First-principles data

LaCuGe in P-6m2 (+0.75% biaxial strain in the (0001) plane) was studied in MACE-MPA-0 (machine-learned potential) (remark: without LO-TO splitting), where its top optical phonon equals 174 cm-1.
Co2CuAl in P4/mmm was studied in EAM (force field) (remark: without LO-TO splitting), where its top optical phonon equals 320 cm-1.
Within EAM (force field), monoclinic CoAu5 in No. 12 (remark: without LO-TO splitting) is found to have a top optical phonon of 176 cm-1.
rhombohedral Ti2V2C3 in No. 166 was studied in PET-OMat-S (machine-learned potential) (remark: without LO-TO splitting), where its top optical phonon equals 677 cm-1.